DFT results

| Formula | System | Functional | Remark | Result |
|---|---|---|---|---|
| N$_2$ as a molecular interstitial in a low-density model of amorphous InGaZnO$_4$ at 5.53 g/cm³ | vs. gas-phase N$_2$, Fermi level set to the CB edge, site by a void, relaxed structure for q = 0: N$_2$ molecule, zero metal coordination on each N | HISS | a learned potential made the glass; not checked against measurements; without dispersion; one site in one model | formation energy (charge 0) 0.06 eV |
| initially bare NiSi(010), in the setting Pnma, whose b is the shortest axis, after adsorbing 0.9 Br per nm² | 1.13 nm² cell | r2SCAN+rVV10 | the starting surface has a lower form | mean Bader charge before the modification (surface Si bonded to 1 Br of the added atoms) 0.28 e; mean Bader charge after the modification (surface Si bonded to 1 Br of the added atoms) 0.77 e; mean length of the intact back bonds to Ni, Si before the modification (surface Si bonded to 1 Br of the added atoms) 2.349 Å; mean length of the intact back bonds to Ni, Si after the modification (surface Si bonded to 1 Br of the added atoms) 2.394 Å |